Computed values

According to GGA-PBE, PdCu5 in C2/m has a shortest distance between two atoms of 2.516 Å.